DFT results

At the r2SCAN meta-GGA level, orthorhombic CaYAuSe₃ (Pnma, #62) shows a field gradient Vzz (Au) of 19.1 ×10²¹ V/m², a field gradient's asymmetry (Au) of 0.10, a quadrupole coupling size (Au) of 253 MHz and a highest NQR line (Au) of 127 MHz.
At the r2SCAN meta-GGA level, tetragonal CaIr₄Si₃ (P4/mmm, #123) shows a field gradient Vzz (Ir) of 7.32 ×10²¹ V/m² and a field gradient's asymmetry (Ir) of 0.00.
According to r²SCAN+rVV10, monoclinic La₆Ir₂Se₃S (C2/m, #12) has a field gradient Vzz (Ir) of -11.4 ×10²¹ V/m², a field gradient's asymmetry (Ir) of 0.56, a quadrupole coupling size (Ir) of 224 MHz and a highest NQR line (Ir) of 118 MHz.
At the r2SCAN meta-GGA level, orthorhombic SrRhPt (Imma, #74) shows a field gradient Vzz (Pt) of -24.7 ×10²¹ V/m² and a field gradient's asymmetry (Pt) of 0.10.
According to r2SCAN meta-GGA, orthorhombic ScAuAl (Pnma, #62) has a field gradient Vzz (Au) of 15.8 ×10²¹ V/m² and a field gradient's asymmetry (Au) of 0.29.
According to r2SCAN meta-GGA, tetragonal IrAu₃Zn₄ (P4/mmm, #123) has a field gradient Vzz (Ir) of 6.37 ×10²¹ V/m², a field gradient's asymmetry (Ir) of 0.00, a quadrupole coupling size (Ir) of 126 MHz and a highest NQR line (Ir) of 62.9 MHz.
According to r2SCAN meta-GGA, orthorhombic Co₅Ni₆Ir (Immm, #71) has a field gradient Vzz (Ir) of -5.05 ×10²¹ V/m², a field gradient's asymmetry (Ir) of 0.29, a quadrupole coupling size (Ir) of 99.7 MHz and a highest NQR line (Ir) of 50.5 MHz.
According to r²SCAN+U, monoclinic Ca₃CoIrO₆ (C2/c, #15) has a field gradient Vzz (Ir) of -29.3 ×10²¹ V/m² and a field gradient's asymmetry (Ir) of 0.66.